Simulation summary

Ge2Si2C (Imm2) by GFN1-xTB (tight binding) → density of states within about 0.4 eV of the Fermi energy 0.131 states/eV per atom
Ba2CaS3 (Immm), (010) surface, 12.3 Å film by HSE06 → average nearest-neighbour interatomic distance 2.980 angstrom, film thickness measured between the outermost atomic centers 9.394 angstrom, minimum nearest-neighbour distance 2.894 angstrom